{"formula": "SrPbTe2", "sg": "P4/mmm", "xc": "PBEsol", "second-order elastic constant C33 [GPa]": 102.9, "second-order elastic constant C44 [GPa]": 10.99, "VRH Poisson's ratio": 0.272, "polycrystalline longitudinal sound velocity [km/s]": 3.244, "S-wave velocity of the polycrystalline material [km/s]": 1.816, "Debye temperature from elastic constants [K]": 184.3}